First-principles data

Compound, Case, Theory, Remark, "EB(Ru 3d5/2) (EF = 0, calibrated to one experimental line) [eV]", Binding energy offset of the ruthenium 3d5/2 photoemission peak from the substrate's own peak [eV]
bare Ru(0001), "surface Ru atom (bonded to 9 Ru, and to C and Ru of the adsorbate; level with the adsorbate-free surface's top heavy atom) beside reacted Ru(EtCp)2 (rearranged), coverage 0.99 per nm²", RPBE ΔSCF on r2SCAN+rVV10 geometries, "its lab check passed, but had no case like this; other products may be lower", 279.79, -0.21